{"compound": "amorphous ternary oxide containing gallium and zinc in a mole ratio of 1 to 2", "system": "Zn atom (bonded to 4 O; 3.96 Å from the defect) at an O vacancy holding one H (charge -1; as H on metal; the missing O was bonded to 1 Ga and 3 Zn; nearest metals Ga at 1.7 Å, Zn at 1.9 Å, Zn at 2.1 Å, Zn at 2.3 Å and Ga at 3.5 Å)", "method": "r2SCAN", "remark": "not checked against measurements; a learned potential made the glass; metals trap two of the electrons, and in HSE06 such forms are almost never as stable as charge +1; without the cell's charged background, about 0.2 eV higher per unit of positive charge; with the core hole its sign may differ", "initial-state Zn 1s binding-energy shift (relative to its element's mean in the defect-free film) [eV]": -0.22, "initial-state Zn 1s binding-energy shift (relative to the same atom without the defect) [eV]": -0.07}